DFT results

crystal; symmetry; case; functional; result
cubic TiS2; Fd-3m; -; HSE; calculated smallest direct gap 0.220 eV
Cr2GaN; R3m; -; r²SCAN; magnetic moment 1.19 μB/atom
Co3Al3Si; R-3m; -; GGA-PBEsol; "elastic constant C13 88.34 GPa; elastic constant C33 320.9 GPa; elastic constant C44 84.17 GPa; largest spin moment on one atom 0.251 μB; Poisson's ratio (Hill average) 0.267; longitudinal speed of sound in a polycrystal 7.386 km/s"
HfTiVSe6; Cm; +1.5% uniaxial strain along [010]; r²SCAN+D3(BJ); "lattice constant a 13.57 Å; lattice constant b 3.625 Å; lattice constant c 8.681 Å; density 6.135 g/cm³; mean distance to the nearest neighbour 2.548 Å; shortest distance from Hf to its first shell of neighbours 2.617 Å"
AgHg2InSe4; P1; -; PET-MAD-S 1.6 (machine-learned potential); "transverse speed of sound in a polycrystal 1.297 km/s; elastic Debye temperature 142.2 K"
CdSiCl6; R-3; -; r²SCAN; bulk modulus 34 GPa
ScHSSe; Cmc21; -; r²SCAN+D3(BJ); volume 21.5 Å³/atom
V2Ta4C3N3; P3m1; on the lattice of V2W4C3N3; HSE; density of states within about 0.4 eV of the Fermi level 0.420 states/eV per atom
In2Al2SbAs3; P3m1; -; GAM; "elastic constant C44 23.94 GPa; Poisson's ratio (Hill average) 0.238; Vickers hardness (empirical estimate) 4.300 GPa; longitudinal speed of sound in a polycrystal 4.295 km/s; transverse speed of sound in a polycrystal 2.519 km/s; elastic Debye temperature 270.2 K"
Co2PtNi3; P3m1; -2.4% biaxial strain in the (0001) plane; TASK; calculated band gap 0.00 eV
Ru2SiGe; P2_1; -; GGA-PBEsol; elastic Debye temperature 453.4 K
Ti6CoAg; I4/mmm; -; DFT-LDA; calculated band gap 0.00 eV